compound  symmetry  method  remark  ΔHf [eV atom⁻¹]  lab value
NbAs₂  I4/mmm  GGA-PBE  doubtful: it includes the strain energy of another functional's geometry  -0.4  -
WMoCuAl5  P4/mmm  LDA  doubtful: it includes the strain energy of another functional's geometry  -0.2  -
Cd2SnSiO6  R3  GGA-PBE  -  -1.6  -
Ge₂BiSbTe₄Se  Cm  MACE-MPA-0 (machine-learned potential)  -  -0.1  -
Sn₂Si₄C₃Ge₃  P3m1  GGA-PBEsol  -  0.4  -
LiAg₃Se₂  C2/m  GGA-PBEsol  -  -0.3  -
CdB₂H₈  P4₂nm  PET-OMat-S+D3(BJ) (machine-learned potential)  -  0.0  -
B-Ta₂O₅  -  SevenNet-l3i5 (machine-learned potential)  -  -2.8  Ta2O5 (phase not stated): formation enthalpy -2060 kJ/mol